Calculated properties

β-cristobalite SiO2 [I-42d, #122], (110) slab, 7.1 Å slab by PBE0@PBE → VBM depth below vacuum 9.8 eV [measured: SiO2 (amorphous): ionisation energy 9.4 eV]
skippenite (Bi2Se2Te) [R-3m, #166], 2D form, 3L by PBE+D3(BJ) → reciprocal of the direction-averaged inverse hole effective mass 0.541 m0